Relaxed structures from a DFT study of these cases:
- MoF6 adsorbed on a full inhibitor layer of butylphosphonic acid (bound by BuPO3H2 → PC4H10O3* + ½ H2; 5.4 per nm²) on bare W(110)
- the reaction [C4H10O3P]H* + MoF6 → [C4H10O3P]MoF5* + HF at a full inhibitor layer of butylphosphonic acid (bound by BuPO3H2 → PC4H10O3* + ½ H2; 5.4 per nm²) on bare W(110)
- the reaction MoF6 → MoF5* + F* at a full inhibitor layer of butylphosphonic acid (bound by BuPO3H2 → PC4H10O3* + ½ H2; 5.4 per nm²) on bare W(110)
- MoF6 adsorbed on a full inhibitor layer of butylphosphonic acid (bound by BuPO3H2 → PC4H10O3* + ½ H2; 5.4 per nm²), less one molecule per cell, on bare W(110)
- the reaction [C4H9O3P]H* + MoF6 → [C4H9O3P]MoF5* + HF at a full inhibitor layer of butylphosphonic acid (bound by BuPO3H2 → PC4H10O3* + ½ H2; 5.4 per nm²), less one molecule per cell, on bare W(110)

They can include metastable forms and reference structures, such as a clean host or a free molecule. Learned potentials proposed many of the starting structures, and made any amorphous part.

A slab (C28F6H70MoO21P7W84), relaxed in r2SCAN+rVV10 with the first 42 atoms held:
217
Lattice="12.9382 0 0 -5.9863 11.47 0 0 0 30" pbc="T T F"
W 3.862 0.273 6
W 11.586 0.819 6
W 6.373 1.365 6
W 1.159 1.912 6
W 8.883 2.458 6
W 3.669 3.004 6
W -1.545 3.55 6
W 6.179 4.096 6
W 0.965 4.643 6
W 8.69 5.189 6
W 3.476 5.735 6
W -1.738 6.281 6
W 5.986 6.827 6
W 0.772 7.374 6
W 8.497 7.92 6
W 3.283 8.466 6
W -1.931 9.012 6
W 5.793 9.558 6
W 0.579 10.104 6
W -4.635 10.651 6
W 3.09 11.197 6
W 0 0 8.235
W 7.724 0.546 8.235
W 2.51 1.092 8.235
W 10.235 1.639 8.235
W 5.021 2.185 8.235
W -0.193 2.731 8.235
W 7.531 3.277 8.235
W 2.317 3.823 8.235
W 10.042 4.37 8.235
W 4.828 4.916 8.235
W -0.386 5.462 8.235
W 7.338 6.008 8.235
W 2.124 6.554 8.235
W -3.09 7.101 8.235
W 4.635 7.647 8.235
W -0.579 8.193 8.235
W 7.145 8.739 8.235
W 1.931 9.285 8.235
W -3.283 9.832 8.235
W 4.441 10.378 8.235
W -0.772 10.924 8.235
W 8.493 7.905 10.442
W -1.929 9.016 10.443
W 3.864 0.278 10.458
W 11.586 0.827 10.487
W 6.381 1.368 10.473
W 1.147 1.906 10.468
W 8.896 2.457 10.474
W 3.659 3.014 10.463
W -1.555 3.526 10.459
W 6.179 4.103 10.463
W 0.963 4.641 10.474
W 8.69 5.181 10.469
W 3.478 5.744 10.471
W -1.724 6.277 10.451
W 5.976 6.822 10.474
W 0.788 7.398 10.463
W 3.284 8.468 10.479
W 5.783 9.558 10.485
W 0.582 10.108 10.469
W -4.643 10.65 10.455
W 3.095 11.201 10.489
W 5.018 2.192 12.638
W 2.326 3.831 12.637
W 10.043 4.375 12.65
W -0.401 5.444 12.552
W -3.052 7.121 12.623
W 7.136 8.708 12.648
W -3.297 9.81 12.579
W 0.029 0.001 12.689
W 7.703 0.569 12.657
W 2.536 1.058 12.652
W 10.24 1.646 12.735
W -0.188 2.713 12.709
W 7.538 3.297 12.66
W 4.829 4.92 12.711
W 7.37 5.996 12.678
W 2.074 6.583 12.661
W 4.614 7.614 12.707
W -0.582 8.191 12.662
W 1.943 9.342 12.708
W 4.46 10.357 12.672
W -0.795 10.92 12.651
O 5.103 2.194 14.729
O 7.095 8.754 14.719
O 2.742 0.861 14.792
O -0.034 2.629 14.806
O 7.423 3.247 14.758
O 4.92 4.976 14.786
O 7.622 6.018 14.788
O 1.672 6.762 14.83
O -3.038 7.166 14.77
O -0.471 8.121 14.754
O 1.813 9.281 14.829
O 7.004 11.297 14.773
F 10.248 1.71 14.877
O 9.807 4.665 14.92
O 4.606 7.469 14.888
O -3.272 9.839 14.889
O -0.999 10.941 14.864
O 2.331 3.584 14.967
O 7.268 0.818 15.062
H 2.881 2.771 15.059
H -2.923 8.933 15.092
O 4.892 10.048 15.096
H 6.695 0.037 15.229
H 4.502 9.143 15.223
P 9.04 6.044 15.325
P 0.962 8.101 15.289
P -2.433 11.154 15.322
P 6.492 2.215 15.353
H 9.364 3.895 15.35
H 0.902 5.624 15.352
P 6.493 10 15.359
P 0.874 3.436 15.678
P 4.692 6.167 15.706
O 0.412 4.898 15.878
H 2.62 6.26 15.913
O 3.365 6.007 16.532
H 6.61 5.398 16.774
F 9.26 0.188 16.899
Mo 10.313 1.739 16.923
F 8.838 2.982 16.878
H 6.456 7.124 16.926
F 11.965 0.847 17.043
F -1.625 3.356 16.961
H -1.701 5.596 17.006
C 5.906 6.187 17.029
H 1.441 1.682 17.093
C 6.183 2.436 17.115
C 9.118 6.059 17.107
C 0.875 8.026 17.083
C 6.858 9.837 17.12
C -2.588 11.273 17.102
H 2.351 0.079 17.24
H 5.109 2.646 17.161
H 7.54 8.984 17.194
C 1.168 2.721 17.275
H -0.15 8.306 17.336
H 3.987 0.667 17.426
H 6.698 3.351 17.408
H 8.634 5.137 17.44
H 0.974 6.977 17.377
H -5.505 10.731 17.363
H 8.512 6.89 17.473
H -2.812 9.176 17.524
H 1.77 9.945 17.468
H 2.891 8.618 17.591
C -2.395 6.114 17.668
H -2.064 7.155 17.718
H 6.134 0.365 17.788
H 0.192 2.695 17.756
H 3.184 3.376 17.769
C 1.865 8.919 17.828
H 4.858 10.325 17.796
H -1.231 9.819 17.947
C -2.3 10.046 17.952
H 7.632 1.198 18.13
C 6.551 1.33 18.102
C 5.703 9.718 18.118
C 2.167 3.444 18.173
H 1.939 4.514 18.201
H 5.344 8.684 18.155
C 5.382 6.006 18.451
H 4.919 5.019 18.552
H 4.584 6.723 18.653
F 10.211 1.742 18.83
H -0.231 5.002 18.936
H 10.271 4.434 18.968
C -2.33 5.471 19.049
H 7.268 5.412 19.313
H 6.981 7.139 19.33
C 1.641 8.867 19.338
C -2.782 10.252 19.387
H -3.81 10.631 19.362
H 6.549 11.178 19.425
H 4.949 1.741 19.483
C 6.045 1.69 19.494
C 6.493 6.167 19.484
H 1.684 6.692 19.484
H 0.574 9.024 19.539
C 6.137 10.166 19.51
H 2.424 1.82 19.565
C 2.112 2.872 19.586
C -0.922 5.507 19.617
H 6.392 2.702 19.737
H -3.025 5.976 19.732
H -0.573 6.536 19.74
H -3.379 8.211 19.772
H 2.163 9.706 19.804
H 1.069 2.869 19.921
H 3.186 7.481 19.94
H 6.949 9.52 19.872
H -2.179 11.036 19.859
C 2.1 7.568 19.985
C -2.735 8.977 20.213
H 4.223 10.886 20.18
H 4.013 3.656 20.27
H -1.723 8.567 20.261
H 0.165 11.18 20.375
C 4.988 10.179 20.506
C 6.512 0.723 20.57
H 7.604 0.685 20.602
C 2.965 3.652 20.574
H 2.637 4.693 20.634
H -0.861 5.014 20.59
H 4.53 9.191 20.597
C 5.996 6.074 20.919
H 1.807 7.517 21.036
H 5.563 5.093 21.124
H 5.224 6.821 21.118
H -3.076 9.149 21.235
H 5.324 10.482 21.499
H 6.155 1.023 21.557
H 2.911 3.223 21.576
H 6.807 6.235 21.631

A slab (C28F6H70MoO21P7W84), relaxed in r2SCAN+rVV10 with the first 42 atoms held:
217
Lattice="12.9382 0 0 -5.9863 11.47 0 0 0 30" pbc="T T F"
W 3.862 0.273 6
W 11.586 0.819 6
W 6.373 1.365 6
W 1.159 1.912 6
W 8.883 2.458 6
W 3.669 3.004 6
W -1.545 3.55 6
W 6.179 4.096 6
W 0.965 4.643 6
W 8.69 5.189 6
W 3.476 5.735 6
W -1.738 6.281 6
W 5.986 6.827 6
W 0.772 7.374 6
W 8.497 7.92 6
W 3.283 8.466 6
W -1.931 9.012 6
W 5.793 9.558 6
W 0.579 10.104 6
W -4.635 10.651 6
W 3.09 11.197 6
W 0 0 8.235
W 7.724 0.546 8.235
W 2.51 1.092 8.235
W 10.235 1.639 8.235
W 5.021 2.185 8.235
W -0.193 2.731 8.235
W 7.531 3.277 8.235
W 2.317 3.823 8.235
W 10.042 4.37 8.235
W 4.828 4.916 8.235
W -0.386 5.462 8.235
W 7.338 6.008 8.235
W 2.124 6.554 8.235
W -3.09 7.101 8.235
W 4.635 7.647 8.235
W -0.579 8.193 8.235
W 7.145 8.739 8.235
W 1.931 9.285 8.235
W -3.283 9.832 8.235
W 4.441 10.378 8.235
W -0.772 10.924 8.235
W 8.492 7.905 10.443
W -1.926 9.02 10.443
W 3.865 0.279 10.459
W 11.583 0.826 10.478
W 6.38 1.366 10.479
W 1.145 1.907 10.462
W 8.893 2.457 10.478
W 3.658 3.016 10.462
W -1.557 3.529 10.457
W 6.182 4.102 10.469
W 0.965 4.642 10.473
W 8.691 5.182 10.476
W 3.48 5.743 10.47
W -1.724 6.279 10.451
W 5.978 6.819 10.476
W 0.789 7.399 10.462
W 3.285 8.466 10.477
W 5.783 9.555 10.482
W 0.583 10.108 10.47
W -4.645 10.651 10.451
W 3.091 11.198 10.487
W -0.394 5.449 12.546
W 2.528 1.066 12.643
W 5.022 2.184 12.639
W 2.325 3.829 12.638
W -3.051 7.136 12.619
W 7.13 8.705 12.647
W -3.309 9.82 12.573
W 0.021 0.005 12.676
W 7.691 0.557 12.677
W 10.228 1.651 12.714
W -0.198 2.714 12.695
W 7.543 3.301 12.683
W 10.052 4.38 12.662
W 4.832 4.915 12.715
W 7.385 5.992 12.692
W 2.081 6.58 12.661
W 4.618 7.608 12.707
W -0.574 8.194 12.664
W 1.951 9.336 12.707
W 4.457 10.358 12.662
W -0.803 10.917 12.677
O 5.14 2.13 14.701
O -0.447 8.124 14.748
O 7.067 8.755 14.729
O 2.711 0.881 14.779
F 10.148 1.747 14.828
O -0.083 2.638 14.792
O 7.401 3.264 14.767
O 4.925 4.969 14.786
O 7.694 5.985 14.793
O 1.687 6.756 14.833
O -3.047 7.25 14.775
O 1.858 9.263 14.823
O -1.061 10.921 14.825
O 6.991 11.3 14.752
O 9.923 4.728 14.89
O 4.601 7.463 14.885
O -3.348 9.86 14.866
O 7.291 0.785 15.014
H 2.765 2.656 15.046
O 2.302 3.533 15.002
H -3.043 8.931 15.074
O 4.865 10.063 15.07
H 4.47 9.162 15.205
P 6.522 2.171 15.343
H 0.918 5.644 15.319
P 9.113 6.056 15.323
P 0.984 8.106 15.288
P 6.467 10.012 15.344
P -2.477 11.153 15.299
H 10.493 4.277 15.602
H 7.978 0.463 15.675
P 0.826 3.444 15.665
P 4.698 6.162 15.704
O 0.39 4.918 15.826
H 2.63 6.25 15.924
O 3.377 5.996 16.539
F -1.794 3.575 16.731
F 9.028 0.232 16.789
F 11.807 0.899 16.836
Mo 10.194 1.826 16.841
H 6.63 5.403 16.764
H 6.471 7.132 16.901
F 8.698 2.951 17.031
C 5.925 6.193 17.016
C 6.132 2.364 17.099
H 5.047 2.513 17.076
H -1.593 5.804 17.072
C 9.176 6.067 17.106
C 0.869 8.032 17.08
C 6.797 9.904 17.115
C -2.629 11.281 17.08
H 2.331 0.161 17.216
H 1.199 1.688 17.157
H 7.491 9.066 17.236
C 1.019 2.755 17.292
H -0.152 8.344 17.309
H -5.588 10.815 17.344
H 4.005 0.63 17.403
H 6.57 3.311 17.412
H 8.73 5.12 17.422
H 8.513 6.863 17.45
H 0.929 6.978 17.371
H -2.97 9.197 17.492
H 1.787 9.925 17.52
H 2.887 8.576 17.633
C -2.364 6.216 17.724
H 4.781 10.4 17.737
H 6.136 0.299 17.779
H 0.034 2.837 17.754
H 3.074 3.275 17.771
H -2.128 7.277 17.838
C 1.863 8.891 17.857
H -1.365 9.757 17.943
C -2.422 10.039 17.932
C 6.487 1.283 18.118
H 5.258 8.759 18.12
C 5.618 9.793 18.085
H 7.567 1.202 18.224
C 2.067 3.42 18.179
H 1.914 4.504 18.191
C 5.4 6.026 18.44
H 4.912 5.05 18.544
H 4.622 6.764 18.644
F 10.296 1.802 18.756
H 10.356 4.468 18.946
H -0.175 5.137 19.008
C -2.296 5.515 19.077
H 7.268 5.378 19.302
H 7.032 7.115 19.316
H -3.943 10.646 19.317
H 4.784 1.656 19.387
H 1.729 6.633 19.449
C 1.609 8.806 19.362
C -2.916 10.266 19.358
H 6.431 11.265 19.401
C 5.877 1.622 19.473
C 6.516 6.158 19.471
H 0.533 8.925 19.543
C 6.024 10.251 19.482
H 2.247 1.808 19.594
C 1.987 2.873 19.602
H 6.19 2.637 19.749
C -0.906 5.592 19.683
H -3.03 5.958 19.76
H -0.599 6.628 19.847
H -3.519 8.231 19.781
H -2.317 11.055 19.824
H 0.947 2.927 19.941
H 6.832 9.612 19.86
H 2.093 9.651 19.858
C 2.094 7.507 19.991
H 3.184 7.459 19.981
H 4.089 10.954 20.112
C -2.876 9.006 20.207
H 3.926 3.59 20.255
H -1.865 8.596 20.267
H -0.011 11.099 20.323
C 4.859 10.262 20.459
C 6.285 0.648 20.567
C 2.883 3.627 20.573
H 2.595 4.679 20.632
H -0.849 5.071 20.641
H 4.413 9.269 20.555
H 7.371 0.64 20.689
C 6.011 6.084 20.905
H 1.768 7.412 21.029
H 5.508 5.134 21.097
H 5.294 6.883 21.11
H -3.219 9.2 21.225
H 5.839 0.914 21.527
H 5.176 10.583 21.453
H 2.826 3.206 21.579
H 6.829 6.179 21.62

A slab (C28H70O21P7W84), relaxed in r2SCAN+rVV10 with the first 42 atoms held:
210
Lattice="12.9382 0 0 -5.9863 11.47 0 0 0 30" pbc="T T F"
W 3.862 0.273 6
W 11.586 0.819 6
W 6.373 1.365 6
W 1.159 1.912 6
W 8.883 2.458 6
W 3.669 3.004 6
W -1.545 3.55 6
W 6.179 4.096 6
W 0.965 4.643 6
W 8.69 5.189 6
W 3.476 5.735 6
W -1.738 6.281 6
W 5.986 6.827 6
W 0.772 7.374 6
W 8.497 7.92 6
W 3.283 8.466 6
W -1.931 9.012 6
W 5.793 9.558 6
W 0.579 10.104 6
W -4.635 10.651 6
W 3.09 11.197 6
W 0 0 8.235
W 7.724 0.546 8.235
W 2.51 1.092 8.235
W 10.235 1.639 8.235
W 5.021 2.185 8.235
W -0.193 2.731 8.235
W 7.531 3.277 8.235
W 2.317 3.823 8.235
W 10.042 4.37 8.235
W 4.828 4.916 8.235
W -0.386 5.462 8.235
W 7.338 6.008 8.235
W 2.124 6.554 8.235
W -3.09 7.101 8.235
W 4.635 7.647 8.235
W -0.579 8.193 8.235
W 7.145 8.739 8.235
W 1.931 9.285 8.235
W -3.283 9.832 8.235
W 4.441 10.378 8.235
W -0.772 10.924 8.235
W -1.543 3.549 10.436
W 3.864 0.283 10.472
W 11.585 0.823 10.47
W 6.37 1.366 10.485
W 1.149 1.91 10.469
W 8.893 2.457 10.457
W 3.665 3.013 10.481
W 6.184 4.098 10.479
W 0.973 4.641 10.474
W 8.691 5.188 10.476
W 3.485 5.736 10.477
W -1.727 6.289 10.453
W 5.984 6.819 10.484
W 0.787 7.396 10.46
W 8.491 7.91 10.46
W 3.287 8.458 10.478
W -1.933 9.024 10.456
W 5.787 9.551 10.488
W 0.57 10.103 10.468
W -4.648 10.654 10.464
W 3.076 11.18 10.458
W -0.391 5.453 12.541
W 7.714 0.542 12.635
W 10.23 1.631 12.568
W 2.323 3.831 12.647
W 10.062 4.364 12.632
W -3.048 7.138 12.638
W -3.321 9.829 12.594
W -0.002 0.024 12.682
W 2.528 1.082 12.656
W 5.051 2.186 12.689
W -0.227 2.725 12.694
W 7.578 3.283 12.671
W 4.846 4.904 12.726
W 7.397 5.996 12.691
W 2.071 6.56 12.666
W 4.615 7.609 12.689
W -0.578 8.189 12.678
W 7.122 8.719 12.681
W 1.944 9.315 12.686
W 4.439 10.373 12.662
W -0.797 10.924 12.684
O 2.716 0.916 14.824
O 5.268 2.127 14.838
O 7.58 3.26 14.791
O 4.991 5.01 14.826
O 7.722 5.927 14.838
O -0.447 8.15 14.799
O 7.01 8.822 14.843
O 1.898 9.234 14.801
O 6.879 11.394 14.814
O -0.234 2.645 14.866
O 1.647 6.72 14.899
O -3.009 7.219 14.857
O 4.529 7.497 14.89
O -3.342 9.889 14.916
O -1.041 10.947 14.867
O 9.966 4.667 14.969
O 4.736 10.079 14.984
H 8.403 0.877 15.105
H 2.618 2.582 15.076
O 2.209 3.498 15.091
H -2.006 4.791 15.06
H -2.996 8.977 15.104
H 4.386 9.148 15.1
O 7.429 0.772 15.154
P 0.995 8.115 15.291
P 6.332 10.087 15.325
P -2.46 11.185 15.316
P 6.677 2.203 15.376
H 0.841 5.686 15.357
P 9.131 6.029 15.353
P 0.721 3.452 15.679
P 4.7 6.208 15.707
O 0.276 4.929 15.84
H 2.629 6.201 15.961
O 3.397 5.973 16.565
H 6.632 7.135 16.651
H 6.476 5.436 17.028
C 5.931 6.38 17.01
H 11.723 0.752 17.063
C 9.159 5.96 17.148
C 0.983 8.154 17.095
C 6.339 10.152 17.122
C -2.63 11.307 17.104
H 2.286 0.022 17.24
H 1.081 1.715 17.212
C 6.577 2.487 17.155
H 2.166 9.934 17.244
C 0.85 2.778 17.33
H 5.631 3.025 17.29
H -1.778 5.117 17.256
H 3.869 0.754 17.416
H 7.376 3.193 17.401
H 8.551 5.09 17.414
H 3.092 8.453 17.368
H 0.034 8.606 17.392
H 7.388 10.232 17.431
H 8.634 6.839 17.53
H 0.964 7.119 17.452
H -2.555 9.182 17.496
H 5.965 9.202 17.513
H 4.45 11.114 17.483
H 6.057 0.452 17.707
H -1.871 6.791 17.738
C 2.16 8.932 17.683
C 5.512 11.325 17.651
H -0.156 2.831 17.764
H 2.856 3.454 17.76
C -2.402 5.835 17.796
C -2.209 10.118 17.954
H -1.118 10.058 17.987
C 6.645 1.288 18.099
H 7.677 0.923 18.156
C 1.864 3.49 18.222
H 1.615 4.556 18.282
H 4.763 7.614 18.35
C 5.388 6.716 18.395
H 4.722 5.916 18.732
C 11.738 0.131 19.129
H 11.04 2.182 19.086
H 7.162 7.726 19.089
C -2.521 5.375 19.247
C 2.115 9.033 19.205
H -0.142 0.378 19.284
H 9.983 4.368 19.259
H -3.849 10.266 19.336
H 5.088 1.96 19.407
H -0.439 4.799 19.416
C 6.485 6.932 19.432
C -2.754 10.215 19.375
H 9.805 1.016 19.546
C 6.147 1.686 19.486
H 7.096 6.026 19.512
H 1.227 9.605 19.494
H 2.975 9.625 19.542
H 2.279 1.864 19.567
C 1.921 2.899 19.626
H 2.966 7.083 19.637
C 10.864 1.263 19.652
H 1.21 7.117 19.683
H 5.566 10.689 19.708
H 6.667 2.601 19.8
H 9.703 6.013 19.781
H -2.685 8.103 19.826
H -2.424 11.16 19.822
C 2.106 7.69 19.925
H 0.907 2.845 20.04
C -1.184 5.377 19.97
H 3.823 3.801 20.149
H -0.801 6.394 20.067
C -2.322 9.045 20.244
H -1.232 8.977 20.3
H -0.196 11.167 20.269
C 6.319 0.611 20.547
C 2.811 3.715 20.553
H 7.371 0.352 20.682
H 11.055 1.477 20.705
H 2.418 4.728 20.67
H 5.327 8.22 20.736
C 5.919 7.302 20.797
H -1.262 4.953 20.973
H 2.132 7.816 21.009
H 5.26 6.515 21.174
H -2.704 9.13 21.262
H 5.927 0.939 21.512
H 2.884 3.265 21.545
H 6.71 7.461 21.532

A slab (C28F6H70MoO21P7W84, net moment 2.1 μB), relaxed in r2SCAN+rVV10 with the first 42 atoms held:
217
Lattice="12.9382 0 0 -5.9863 11.47 0 0 0 30" pbc="T T F"
W 3.862 0.273 6
W 11.586 0.819 6
W 6.373 1.365 6
W 1.159 1.912 6
W 8.883 2.458 6
W 3.669 3.004 6
W -1.545 3.55 6
W 6.179 4.096 6
W 0.965 4.643 6
W 8.69 5.189 6
W 3.476 5.735 6
W -1.738 6.281 6
W 5.986 6.827 6
W 0.772 7.374 6
W 8.497 7.92 6
W 3.283 8.466 6
W -1.931 9.012 6
W 5.793 9.558 6
W 0.579 10.104 6
W -4.635 10.651 6
W 3.09 11.197 6
W 0 0 8.235
W 7.724 0.546 8.235
W 2.51 1.092 8.235
W 10.235 1.639 8.235
W 5.021 2.185 8.235
W -0.193 2.731 8.235
W 7.531 3.277 8.235
W 2.317 3.823 8.235
W 10.042 4.37 8.235
W 4.828 4.916 8.235
W -0.386 5.462 8.235
W 7.338 6.008 8.235
W 2.124 6.554 8.235
W -3.09 7.101 8.235
W 4.635 7.647 8.235
W -0.579 8.193 8.235
W 7.145 8.739 8.235
W 1.931 9.285 8.235
W -3.283 9.832 8.235
W 4.441 10.378 8.235
W -0.772 10.924 8.235
W 8.492 7.904 10.442
W -1.925 9.02 10.442
W -4.645 10.651 10.45
W 3.867 0.279 10.458
W 11.583 0.825 10.477
W 6.38 1.366 10.479
W 1.145 1.906 10.46
W 8.894 2.457 10.478
W 3.658 3.016 10.461
W -1.558 3.529 10.456
W 6.182 4.101 10.468
W 0.964 4.642 10.473
W 8.69 5.181 10.475
W 3.479 5.743 10.47
W -1.724 6.278 10.451
W 5.977 6.819 10.475
W 0.789 7.399 10.461
W 3.285 8.467 10.478
W 5.783 9.555 10.481
W 0.584 10.109 10.471
W 3.091 11.199 10.488
W -0.395 5.447 12.547
W 2.529 1.064 12.643
W 5.021 2.183 12.642
W 2.323 3.826 12.638
W -3.052 7.137 12.619
W 7.13 8.706 12.648
W -3.308 9.82 12.572
W 0.023 0.004 12.678
W 7.691 0.558 12.686
W 10.226 1.651 12.712
W -0.199 2.712 12.692
W 7.54 3.303 12.686
W 10.049 4.382 12.666
W 4.83 4.914 12.714
W 7.384 5.994 12.693
W 2.082 6.58 12.659
W 4.618 7.607 12.711
W -0.574 8.194 12.663
W 1.953 9.338 12.71
W 4.459 10.357 12.665
W -0.801 10.917 12.678
O 5.146 2.123 14.691
O -0.445 8.12 14.742
O 7.061 8.762 14.718
O 6.995 11.298 14.745
O 2.713 0.877 14.773
F 10.139 1.745 14.821
O -0.09 2.632 14.776
O 7.386 3.271 14.751
O 4.919 4.963 14.778
O 7.694 5.988 14.783
O 1.692 6.755 14.826
O -3.053 7.251 14.765
O 1.859 9.259 14.817
O -1.061 10.919 14.822
O 9.929 4.733 14.88
O 4.604 7.457 14.883
O -3.347 9.857 14.858
O 7.313 0.794 15.014
O 2.288 3.528 14.999
O 4.861 10.074 15.047
H 2.755 2.654 15.053
H -3.049 8.926 15.072
H 4.448 9.188 15.21
P 6.529 2.165 15.342
H 0.922 5.636 15.307
P 9.115 6.05 15.319
P 0.986 8.102 15.286
P 6.459 10.017 15.345
P -2.477 11.149 15.299
H 10.492 4.26 15.616
H 8.014 0.472 15.699
P 0.808 3.44 15.66
P 4.699 6.155 15.702
O 0.38 4.919 15.805
H 2.631 6.243 15.922
O 3.377 5.99 16.537
F 8.998 0.197 16.724
F -1.787 3.613 16.669
H 6.632 5.387 16.754
F 11.804 0.831 16.866
Mo 10.183 1.838 16.85
H 6.471 7.116 16.903
F 8.652 2.989 17.009
C 5.926 6.176 17.011
H 1.158 1.68 17.146
C 6.117 2.353 17.092
H 5.03 2.485 17.061
H -1.592 5.818 17.066
C 9.175 6.061 17.099
C 0.869 8.027 17.076
C 6.783 9.876 17.111
C -2.635 11.278 17.078
H 2.327 0.165 17.21
H 7.466 9.026 17.217
C 0.992 2.749 17.285
H -0.151 8.345 17.303
H 4.005 0.621 17.404
H 6.545 3.303 17.409
H 8.743 5.104 17.406
H 8.503 6.849 17.445
H 0.921 6.972 17.365
H -5.594 10.779 17.353
H -2.991 9.195 17.486
H 1.802 9.914 17.52
H 2.889 8.556 17.635
H 0.005 2.835 17.743
C -2.367 6.222 17.719
H 4.763 10.369 17.716
H 6.142 0.288 17.768
H 3.052 3.256 17.761
H -2.141 7.284 17.839
C 1.866 8.878 17.857
H -1.384 9.744 17.942
C -2.439 10.032 17.928
C 6.485 1.273 18.106
H 5.248 8.731 18.124
C 5.599 9.767 18.076
H 7.567 1.203 18.203
C 2.047 3.405 18.172
H 1.899 4.49 18.188
C 5.402 5.999 18.435
H 4.917 5.022 18.533
H 4.621 6.734 18.642
F 10.282 1.841 18.751
H 10.359 4.466 18.93
H -0.176 5.135 19.002
C -2.296 5.514 19.068
H 7.27 5.353 19.293
H 7.031 7.089 19.314
H -3.96 10.645 19.31
H 4.785 1.643 19.381
H 1.736 6.615 19.441
C 1.607 8.788 19.361
C -2.935 10.26 19.353
H 6.398 11.263 19.37
C 5.879 1.606 19.464
C 6.518 6.13 19.466
H 0.53 8.903 19.538
C 5.999 10.247 19.468
H 2.224 1.789 19.581
C 1.966 2.855 19.593
H 6.194 2.619 19.746
C -0.907 5.592 19.675
H -3.033 5.95 19.753
H -0.6 6.629 19.837
H -3.548 8.227 19.771
H -2.333 11.046 19.822
H 0.927 2.91 19.933
H 2.087 9.633 19.86
H 6.812 9.618 19.856
H 3.186 7.447 19.98
C 2.096 7.489 19.986
H 4.06 10.946 20.086
H 3.908 3.57 20.241
C -2.904 8.999 20.201
H -1.895 8.585 20.264
H -0.015 11.078 20.303
C 4.835 10.264 20.444
C 6.285 0.625 20.552
C 2.866 3.604 20.564
H 2.578 4.656 20.629
H -0.851 5.073 20.634
H 4.395 9.269 20.557
H 7.371 0.613 20.673
C 6.011 6.051 20.899
H 1.766 7.39 21.023
H 5.509 5.1 21.088
H 5.293 6.849 21.106
H -3.25 9.193 21.217
H 5.148 10.603 21.433
H 5.84 0.886 21.514
H 2.815 3.178 21.568
H 6.829 6.145 21.615
